Computed values

formula  functional  remark  ΔE<sub>form</sub> (ref. CH<sub>4</sub>(g) and H<sub>2</sub>(g)) [eV]
adsorbed cyclo[C(C(C)<sub>2</sub>)CHCHC(CH<sub>2</sub>)CHCH] on the Ru(0001) surface  optB88-vdW//rev-vdW-DF2  the same calculation in rev-vdW-DF2 missed its lab check  9.34